Relaxed structures from a DFT study of interstitial Cu at the As core of the perfect 60° dislocation in GaAs (F-43m)

They can include metastable forms and reference structures, such as a clean host or a free molecule. Learned potentials proposed many of the starting structures, and made any amorphous part.

The defect in the dipole's cell (As288CuGa288, charge -1), relaxed in r2SCAN:
577
Lattice="18.9511 -19.7375 -0.8986 22.6495 19.7375 0.508 0 0 16.0337" pbc="T T T"
As 24.824 -0.433 -0.233
As 23.018 -3.71 0.003
Ga 18.345 -2.878 -0.006
Ga 25.326 -2.871 0.004
As 11.214 -0.758 0.044
Ga 23.184 -6.172 0.136
As 16.105 -3.75 0.085
As 20.641 -16.861 0.205
Ga 23.016 -16.025 0.202
As 23.188 -13.56 0.232
As 25.607 -10.278 0.227
Ga 20.928 -9.453 0.218
As 20.875 -6.993 0.157
As 27.959 -6.923 0.202
Ga 16.268 -6.195 0.221
As 30.343 -3.438 0.177
Ga 16.122 -16.037 0.263
As 16.277 -13.583 0.323
Ga 25.551 -12.766 0.251
Ga 18.579 -12.741 0.262
As 18.623 -10.285 0.262
Ga 27.953 -9.438 0.27
Ga 30.301 -5.986 0.278
Ga 14.069 -9.485 0.386
As 14.013 -7.06 0.39
Ga 11.656 -3.129 0.362
As 11.785 -10.292 0.51
Ga 32.876 -2.74 0.497
Ga 9.469 -6.388 0.617
As 7.156 -7.057 0.723
As 9.456 -4 0.73
As 40.428 -0.437 0.66
As 33.516 -0.319 0.725
Ga 35.918 0.44 0.678
As 36.466 2.865 0.833
Ga 5.15 -2.863 0.871
Ga 1.19 0.443 1.046
Ga 32.136 3.962 1.008
Ga 34.443 7.037 0.96
As 5.653 -0.44 1.052
Ga 8.045 0.353 1.083
As 8.808 2.737 1.139
As 32.131 6.354 1.062
As 29.899 3.111 1.16
Ga 27.562 7.075 1.249
Ga 29.812 10.271 1.164
Ga 11.356 3.455 1.298
As 11.318 6.002 1.259
Ga 13.656 6.929 1.339
As 13.659 9.446 1.279
As 27.52 9.495 1.262
Ga 25.324 13.586 1.341
Ga 25.453 3.74 1.411
As 18.412 6.154 1.414
As 25.315 6.186 1.355
Ga 20.718 6.983 1.408
As 20.671 9.443 1.38
Ga 16.004 10.273 1.354
Ga 22.974 10.28 1.354
As 23.023 12.736 1.381
As 16.064 12.759 1.356
Ga 18.422 13.557 1.399
As 25.489 16.038 1.418
As 16.269 2.841 1.476
As 23.217 2.859 1.507
Ga 18.573 3.69 1.5
As 18.622 16.02 1.458
Ga 20.99 16.864 1.468
As 14.454 -0.521 1.57
As 21.368 -0.442 1.747
Ga 16.701 0.396 1.659
Ga 23.625 0.419 1.73
As 28.275 -0.358 1.772
As 19.523 -3.717 2.019
Ga 21.802 -2.882 1.98
Ga 30.28 0.886 2.038
As 26.607 -3.657 2.051
Ga 14.937 -2.924 2.067
Ga 28.955 -2.766 2.116
Ga 19.533 -16.024 2.218
Ga 22.038 -12.735 2.237
As 22.093 -10.27 2.224
Ga 24.424 -9.454 2.221
As 17.422 -7.014 2.224
As 24.39 -6.979 2.156
Ga 19.702 -6.172 2.154
Ga 26.718 -6.135 2.181
As 17.2 -16.885 2.254
As 19.709 -13.565 2.258
Ga 15.18 -12.736 2.342
As 29.12 -10.318 2.294
Ga 17.484 -9.462 2.272
As 31.478 -6.887 2.312
Cu 11.079 -0.459 2.293
As 15.201 -10.3 2.371
Ga 12.868 -6.263 2.411
As 12.748 -3.839 2.398
Ga 10.639 -9.525 2.537
Ga 33.855 -6.12 2.457
As 34.021 -3.64 2.505
As 10.613 -7.122 2.597
Ga 36.45 -2.864 2.57
As 36.98 -0.434 2.671
Ga 39.351 0.418 2.673
Ga 6.064 -6.221 2.752
Ga 8.439 -3.137 2.784
Ga 32.573 0.717 2.77
As 6.136 -3.788 2.851
Ga 35.461 3.78 2.858
As 35.539 6.206 2.941
As 2.265 -0.415 3.045
As 33.17 3.078 2.98
As 8.891 -0.741 3.118
Ga 4.636 0.442 3.079
As 5.197 2.864 3.103
Ga 7.639 3.623 3.138
Ga 30.996 7.112 3.091
As 30.965 9.516 3.146
Ga 28.767 3.906 3.179
As 7.759 6.111 3.162
As 28.717 6.315 3.237
Ga 10.138 6.895 3.241
As 12.693 2.732 3.344
Ga 12.49 10.325 3.265
Ga 26.391 10.302 3.283
As 26.417 12.738 3.329
As 26.602 2.913 3.42
Ga 15.015 3.656 3.442
As 14.888 6.133 3.366
As 21.886 6.158 3.417
Ga 17.216 6.973 3.406
Ga 24.165 7.004 3.364
As 17.184 9.446 3.366
As 24.112 9.454 3.35
Ga 19.512 10.265 3.385
As 19.572 12.729 3.4
Ga 21.898 13.565 3.396
Ga 24.424 16.89 3.441
Ga 13.233 0.297 3.509
As 19.775 2.857 3.528
Ga 22.05 3.702 3.498
As 22.094 16.022 3.461
As 17.905 -0.445 3.715
Ga 20.169 0.411 3.712
Ga 27.049 0.495 3.726
As 24.823 -0.432 3.775
As 23.018 -3.71 4.012
Ga 18.343 -2.88 4.002
Ga 25.326 -2.871 4.013
Ga 23.184 -6.172 4.144
As 16.102 -3.752 4.087
As 20.642 -16.861 4.213
Ga 23.018 -16.025 4.213
As 23.188 -13.56 4.24
As 25.607 -10.277 4.235
Ga 20.928 -9.453 4.226
As 20.875 -6.993 4.166
As 27.959 -6.922 4.21
Ga 16.269 -6.196 4.228
As 30.343 -3.437 4.186
Ga 16.122 -16.037 4.272
As 16.277 -13.582 4.331
Ga 25.551 -12.765 4.261
Ga 18.579 -12.741 4.27
As 18.624 -10.285 4.271
Ga 27.953 -9.437 4.279
Ga 30.301 -5.986 4.287
Ga 14.069 -9.487 4.389
As 14.014 -7.062 4.392
Ga 11.648 -3.033 4.446
As 11.785 -10.292 4.517
Ga 32.877 -2.74 4.505
Ga 9.473 -6.373 4.631
As 11.17 -0.632 4.573
As 7.16 -7.049 4.733
As 40.428 -0.437 4.667
As 33.518 -0.32 4.733
Ga 35.92 0.441 4.686
As 9.467 -3.983 4.755
As 36.466 2.866 4.841
Ga 5.163 -2.856 4.888
Ga 32.136 3.962 5.017
Ga 34.443 7.037 4.967
As 5.71 -0.438 5.081
Ga 1.191 0.443 5.054
Ga 8.125 0.377 5.148
As 32.131 6.354 5.07
As 8.825 2.765 5.15
As 29.899 3.112 5.168
Ga 29.815 10.278 5.174
Ga 11.368 3.471 5.309
As 11.319 6.012 5.268
Ga 13.657 6.932 5.349
Ga 27.564 7.077 5.258
As 13.66 9.449 5.289
As 27.522 9.498 5.271
Ga 25.454 3.741 5.42
As 18.411 6.153 5.423
As 25.316 6.187 5.364
Ga 20.717 6.983 5.417
As 20.672 9.443 5.389
Ga 16.005 10.274 5.363
Ga 22.974 10.281 5.363
As 23.026 12.738 5.39
As 16.065 12.76 5.365
Ga 18.423 13.558 5.408
Ga 25.327 13.589 5.351
As 25.498 16.042 5.428
As 16.266 2.841 5.487
As 23.217 2.859 5.516
Ga 18.57 3.689 5.51
As 18.622 16.02 5.466
Ga 20.991 16.864 5.476
As 14.461 -0.536 5.594
Ga 16.701 0.399 5.677
Ga 23.624 0.419 5.739
As 21.366 -0.442 5.756
As 28.275 -0.358 5.78
As 19.522 -3.717 6.027
Ga 21.8 -2.882 5.987
Ga 30.281 0.886 6.04
As 26.607 -3.657 6.059
Ga 14.938 -2.944 6.079
Ga 28.955 -2.766 6.125
Ga 19.533 -16.023 6.226
Ga 22.038 -12.735 6.245
As 22.093 -10.27 6.232
Ga 24.424 -9.454 6.23
As 17.421 -7.013 6.232
As 24.39 -6.979 6.164
Ga 19.701 -6.172 6.162
Ga 26.718 -6.135 6.19
As 17.201 -16.885 6.261
As 19.709 -13.565 6.266
Ga 15.18 -12.734 6.349
As 29.12 -10.316 6.303
Ga 17.483 -9.461 6.28
As 31.478 -6.886 6.321
As 15.199 -10.298 6.378
Ga 12.874 -6.285 6.42
As 12.76 -3.872 6.415
Ga 10.638 -9.528 6.545
Ga 33.855 -6.12 6.465
As 34.02 -3.64 6.514
As 10.614 -7.128 6.605
Ga 36.45 -2.864 6.578
As 36.979 -0.434 6.68
Ga 39.351 0.418 6.68
Ga 6.069 -6.213 6.763
Ga 8.446 -3.102 6.807
Ga 32.572 0.717 6.776
As 6.148 -3.781 6.866
Ga 35.46 3.781 6.866
As 35.539 6.206 6.949
As 33.17 3.077 6.988
As 9.025 -0.737 7.144
As 2.267 -0.415 7.051
Ga 4.639 0.439 7.083
As 5.2 2.864 7.112
Ga 30.995 7.111 7.099
Ga 7.643 3.628 7.155
Ga 28.767 3.905 7.188
As 7.759 6.115 7.172
As 28.716 6.314 7.245
As 30.965 9.514 7.155
As 12.679 2.715 7.342
Ga 10.139 6.898 7.252
Ga 12.49 10.326 7.274
Ga 26.393 10.305 7.291
As 26.422 12.741 7.338
As 26.602 2.913 7.428
As 14.883 6.124 7.374
As 21.887 6.159 7.426
Ga 17.212 6.968 7.415
Ga 24.165 7.006 7.372
As 17.183 9.443 7.375
As 24.114 9.455 7.359
Ga 19.51 10.264 7.393
As 19.572 12.728 7.408
Ga 21.898 13.565 7.405
Ga 24.426 16.89 7.449
Ga 13.145 0.255 7.472
As 19.775 2.857 7.537
Ga 15 3.643 7.452
Ga 22.049 3.702 7.506
As 22.095 16.022 7.469
As 17.904 -0.446 7.729
Ga 20.168 0.411 7.722
Ga 27.05 0.495 7.734
As 24.824 -0.432 7.782
As 23.018 -3.71 8.019
Ga 18.343 -2.88 8.01
Ga 25.326 -2.871 8.021
As 16.105 -3.754 8.103
As 20.642 -16.86 8.221
Ga 23.018 -16.025 8.22
As 23.188 -13.56 8.249
As 25.606 -10.276 8.244
Ga 20.928 -9.453 8.233
As 20.876 -6.993 8.173
As 27.959 -6.921 8.219
Ga 16.27 -6.197 8.238
Ga 23.184 -6.172 8.152
As 30.343 -3.437 8.194
Ga 16.122 -16.038 8.278
As 16.278 -13.584 8.337
Ga 25.551 -12.764 8.27
Ga 18.579 -12.741 8.278
As 18.624 -10.285 8.278
Ga 27.952 -9.437 8.289
Ga 30.301 -5.985 8.296
Ga 14.07 -9.491 8.4
As 14.017 -7.068 8.405
Ga 11.644 -3.026 8.431
As 11.133 -0.653 8.414
As 11.785 -10.293 8.526
Ga 32.875 -2.74 8.514
Ga 9.472 -6.377 8.638
As 7.16 -7.053 8.742
As 40.428 -0.436 8.675
As 33.515 -0.319 8.741
Ga 35.917 0.441 8.693
As 9.471 -3.994 8.761
As 36.466 2.865 8.848
Ga 5.159 -2.857 8.896
Ga 32.136 3.961 9.025
Ga 34.443 7.036 8.976
As 5.696 -0.44 9.09
Ga 8.109 0.345 9.114
Ga 1.191 0.443 9.06
As 32.131 6.353 9.079
As 8.817 2.745 9.159
As 29.899 3.111 9.177
Ga 29.813 10.276 9.182
Ga 11.356 3.459 9.306
As 11.317 6.005 9.275
Ga 27.563 7.077 9.266
As 13.659 9.446 9.297
As 27.521 9.497 9.279
Ga 25.454 3.741 9.428
As 18.41 6.151 9.431
As 25.316 6.187 9.372
Ga 13.653 6.928 9.355
Ga 20.716 6.982 9.425
As 20.671 9.442 9.397
Ga 16.003 10.273 9.371
Ga 22.974 10.28 9.371
As 23.026 12.737 9.399
As 16.064 12.759 9.373
Ga 18.422 13.557 9.416
Ga 25.326 13.589 9.36
As 25.496 16.041 9.437
As 16.262 2.837 9.493
As 23.218 2.859 9.524
Ga 18.565 3.687 9.518
As 18.622 16.02 9.474
Ga 20.99 16.865 9.483
As 14.448 -0.54 9.575
Ga 16.681 0.391 9.686
Ga 23.627 0.419 9.746
As 21.371 -0.442 9.763
As 28.275 -0.358 9.788
As 19.525 -3.718 10.035
Ga 21.802 -2.882 9.996
As 26.607 -3.657 10.067
Ga 14.934 -2.929 10.088
Ga 28.955 -2.766 10.134
Ga 30.281 0.886 10.054
Ga 19.531 -16.023 10.233
As 22.092 -10.269 10.24
Ga 24.423 -9.453 10.239
As 17.424 -7.015 10.241
As 24.39 -6.979 10.173
Ga 19.703 -6.173 10.17
Ga 26.718 -6.135 10.199
As 17.199 -16.884 10.27
As 19.708 -13.564 10.275
Ga 22.037 -12.733 10.253
As 29.12 -10.318 10.311
Ga 17.484 -9.463 10.288
As 31.478 -6.887 10.329
Ga 15.182 -12.741 10.357
As 15.204 -10.308 10.384
Ga 12.871 -6.275 10.423
As 12.754 -3.861 10.408
Ga 33.854 -6.12 10.473
As 34.02 -3.64 10.522
Ga 10.639 -9.528 10.554
As 10.614 -7.128 10.613
Ga 36.449 -2.864 10.585
As 36.978 -0.434 10.686
Ga 39.348 0.419 10.686
Ga 6.07 -6.211 10.77
Ga 8.454 -3.099 10.806
Ga 32.573 0.717 10.787
As 6.154 -3.779 10.871
Ga 35.461 3.779 10.874
As 33.17 3.077 10.997
As 35.54 6.204 10.957
As 9.043 -0.734 11.121
As 2.26 -0.414 11.059
Ga 4.63 0.441 11.088
As 5.197 2.863 11.12
Ga 30.995 7.111 11.107
Ga 7.642 3.623 11.157
Ga 28.767 3.905 11.196
As 7.758 6.112 11.18
As 30.965 9.514 11.163
As 12.677 2.709 11.341
As 28.716 6.314 11.253
Ga 10.138 6.895 11.258
Ga 12.489 10.325 11.281
Ga 26.393 10.306 11.299
As 26.423 12.742 11.346
As 26.602 2.912 11.437
As 14.882 6.122 11.381
As 21.887 6.159 11.433
Ga 17.21 6.967 11.422
Ga 24.165 7.006 11.38
As 17.182 9.442 11.383
As 24.114 9.455 11.367
Ga 19.509 10.263 11.401
As 19.571 12.728 11.416
Ga 21.897 13.564 11.413
Ga 13.143 0.246 11.456
As 19.775 2.857 11.544
Ga 14.996 3.641 11.456
Ga 22.049 3.703 11.514
As 22.092 16.022 11.477
Ga 24.421 16.89 11.456
As 17.913 -0.447 11.726
Ga 20.173 0.412 11.727
Ga 27.05 0.494 11.743
As 24.824 -0.433 11.791
As 23.018 -3.71 12.029
Ga 18.344 -2.881 12.017
Ga 25.326 -2.871 12.03
As 16.106 -3.753 12.106
As 20.639 -16.86 12.228
Ga 23.015 -16.022 12.226
Ga 20.928 -9.453 12.243
As 20.875 -6.993 12.183
As 27.959 -6.923 12.227
Ga 16.272 -6.196 12.245
Ga 23.184 -6.172 12.162
As 30.343 -3.438 12.202
Ga 16.122 -16.037 12.289
As 16.277 -13.583 12.349
As 23.187 -13.558 12.256
Ga 25.55 -12.766 12.277
Ga 18.578 -12.741 12.287
As 18.623 -10.285 12.288
As 25.606 -10.277 12.252
Ga 27.953 -9.438 12.297
Ga 30.301 -5.986 12.304
Ga 14.073 -9.501 12.401
As 14.022 -7.081 12.397
Ga 11.645 -3.025 12.428
As 11.135 -0.651 12.413
As 11.786 -10.296 12.534
Ga 32.876 -2.74 12.523
Ga 9.472 -6.377 12.645
As 7.16 -7.053 12.749
As 40.42 -0.437 12.682
Ga 35.92 0.441 12.703
As 9.471 -3.992 12.764
As 33.518 -0.32 12.75
Ga 5.155 -2.859 12.897
As 36.466 2.866 12.858
Ga 32.136 3.961 13.033
Ga 34.443 7.034 12.984
As 5.689 -0.442 13.092
Ga 8.105 0.336 13.082
Ga 1.179 0.445 13.064
As 32.13 6.352 13.087
As 8.813 2.738 13.163
As 29.899 3.111 13.185
Ga 29.813 10.275 13.189
Ga 11.35 3.454 13.299
As 11.317 6.002 13.282
Ga 27.563 7.076 13.275
As 13.659 9.445 13.305
As 27.521 9.496 13.288
Ga 25.454 3.74 13.436
As 18.411 6.152 13.439
As 25.316 6.187 13.38
Ga 13.653 6.928 13.361
Ga 20.716 6.982 13.433
As 20.671 9.443 13.405
Ga 16.003 10.273 13.379
Ga 22.974 10.28 13.379
As 23.024 12.737 13.407
As 16.064 12.758 13.381
Ga 18.421 13.557 13.424
Ga 25.325 13.588 13.366
As 25.493 16.039 13.443
As 16.264 2.835 13.498
As 23.218 2.859 13.532
Ga 18.567 3.688 13.524
As 18.62 16.02 13.482
Ga 20.987 16.864 13.491
As 14.47 -0.539 13.568
Ga 16.701 0.389 13.681
As 21.369 -0.441 13.771
As 28.275 -0.358 13.797
Ga 23.626 0.419 13.755
As 19.523 -3.717 14.044
Ga 21.801 -2.882 14.005
As 26.607 -3.657 14.076
Ga 14.945 -2.928 14.097
Ga 28.956 -2.767 14.141
Ga 30.281 0.885 14.058
Ga 19.532 -16.024 14.242
As 22.092 -10.27 14.249
Ga 24.423 -9.454 14.247
As 24.39 -6.979 14.181
Ga 19.701 -6.172 14.18
Ga 26.718 -6.135 14.207
As 17.2 -16.885 14.279
As 19.709 -13.565 14.284
Ga 22.037 -12.734 14.262
As 29.12 -10.32 14.32
Ga 17.482 -9.461 14.298
As 17.421 -7.013 14.251
As 31.478 -6.888 14.337
Ga 15.18 -12.735 14.368
As 15.199 -10.298 14.398
Ga 12.882 -6.309 14.416
As 12.777 -3.902 14.38
Ga 33.854 -6.12 14.482
As 34.02 -3.64 14.531
Ga 10.637 -9.532 14.561
As 10.614 -7.132 14.619
Ga 36.45 -2.865 14.595
As 36.979 -0.435 14.697
Ga 39.351 0.418 14.699
Ga 6.066 -6.217 14.776
Ga 8.438 -3.114 14.801
Ga 32.572 0.717 14.794
As 6.14 -3.784 14.876
Ga 35.461 3.78 14.883
As 33.17 3.077 15.005
As 35.539 6.206 14.967
As 8.96 -0.729 15.135
As 2.248 -0.415 15.061
Ga 4.61 0.445 15.079
As 5.193 2.863 15.125
Ga 30.995 7.109 15.115
Ga 7.639 3.619 15.161
Ga 28.767 3.903 15.205
As 7.758 6.108 15.187
As 30.964 9.511 15.171
As 28.716 6.313 15.262
Ga 10.137 6.891 15.265
Ga 12.489 10.324 15.289
Ga 26.392 10.304 15.307
As 12.685 2.746 15.356
As 26.601 2.912 15.445
As 14.887 6.132 15.39
As 21.887 6.159 15.441
Ga 17.216 6.972 15.43
Ga 24.165 7.005 15.389
As 17.183 9.445 15.391
As 24.113 9.455 15.375
Ga 19.511 10.265 15.41
As 19.571 12.729 15.425
As 26.419 12.74 15.354
Ga 21.896 13.564 15.421
Ga 13.274 0.34 15.465
Ga 15.017 3.656 15.466
Ga 22.05 3.703 15.522
As 22.09 16.022 15.485
Ga 24.419 16.889 15.462
As 19.776 2.858 15.552
As 17.911 -0.445 15.736
Ga 20.172 0.413 15.737
Ga 27.05 0.494 15.752
